Simulation summary

one H atom on free-standing monolayer 1H-WSe2 with one Se vacancy in the upper face by rev-vdW-DF2 on r2SCAN+rVV10 geometries (remark: r2SCAN+rVV10 missed the one such barrier measured; the highest hop lies on one face, not in the crossing; partly strain, at r2SCAN+rVV10's lattice constant) => translocation barrier from the upper-side landing site 2.33 eV, ΔE‡ for passage from below, landing-site reference 0.22 eV, transition-state energy E$_{TS}$ for penetration (isolated-atom reference) -0.25 eV, saddle-point energy for passage through the sheet, referenced to ½ H$_2$ 2.17 eV